Q: What does GGA-PBE give for orthorhombic V2O5 in Pmmn, orthorhombic (-1.5% biaxial strain in the (100) plane)?
A: The electron effective mass m* is 2.90 mₑ.